First-principles data

Re2Se3S, atomically thin sheet, both in-plane lattice constants changed by -0.75%; GGA-PBEsol (remark: doubtful); electron affinity 3.89 eV
Sb2SeTe2, atomically thin sheet, both in-plane lattice constants changed by +0.8%; DFT-LDA (remark: doubtful); electron affinity 4.43 eV
SnBiSbTe4, atomically thin sheet, both in-plane lattice constants changed by +3%; GGA-PBE; electron affinity 4.79 eV
GaSe (gallium monoselenide), atomically thin sheet; PW91; electron affinity 4.08 eV
ScGe2SbS5, atomically thin sheet, +2% uniaxial strain along the shortest lattice vector, other dimensions fixed; HSE06 hybrid DFT (remark: doubtful); electron affinity 5.70 eV
Pt2SSe3, atomically thin sheet; PBE+D3(BJ); electron affinity 4.48 eV
ZrPtS2Se2, atomically thin sheet, +4.5% uniaxial strain along the shortest lattice vector; GGA-PBEsol (remark: doubtful); electron affinity 5.24 eV
Hf4Se3S5, sheet; revTPSS; electron affinity 5.19 eV
Ti2S3Se, atomically thin sheet, +2% uniaxial strain along the shortest lattice vector, other dimensions fixed; DFT-LDA; electron affinity 6.11 eV
BiInTe3, atomically thin sheet; DFT-LDA (remark: doubtful); electron affinity 4.82 eV
SnSe2 (stannic selenide), atomically thin sheet, both in-plane lattice constants changed by +1.5%; HSE06 hybrid DFT; electron affinity 5.08 eV
WS2, sheet, -2% biaxial strain in its plane; GGA-PBEsol; electron affinity 3.77 eV
VReS4, atomically thin sheet, +3% uniaxial strain along the shortest lattice vector; optB88-vdW; electron affinity 4.75 eV
Sb2Te3, sheet, -2% biaxial strain in its plane; HSE06@PBE; electron affinity 3.80 eV
HfPtS2Te2, atomically thin sheet, uniaxially strained in-plane by +3%, normal to a shortest lattice vector; r2SCAN meta-GGA (remark: doubtful); electron affinity 4.53 eV
GaTe, sheet; PBE+D3; electron affinity 3.82 eV
ScBiSb2Se6, sheet; HSE06 hybrid DFT (remark: doubtful); electron affinity 4.83 eV
BiTeCl (bismuth tellurium chloride), atomically thin sheet, -0.8% uniaxial strain along the shortest lattice vector; PBE+D3 (remark: doubtful); electron affinity 4.10 eV
ZrSSe, atomically thin sheet; GGA-PBEsol (remark: doubtful); electron affinity 5.24 eV
BN (boron nitride), atomically thin sheet; r²SCAN+rVV10; electron affinity 0.86 eV
Sn2SSe, atomically thin sheet, -1.2% uniaxial strain along the shortest lattice vector; rev-vdW-DF2 (remark: doubtful); electron affinity 3.49 eV
GeBi2Se4, atomically thin sheet; r2SCAN meta-GGA (remark: doubtful); electron affinity 4.79 eV
Co2Cl3Br3, atomically thin sheet; HSE06 hybrid DFT (remark: doubtful); electron affinity 5.09 eV
PbCl2 (plumbous chloride), atomically thin sheet; HSE06@PBE; electron affinity 4.05 eV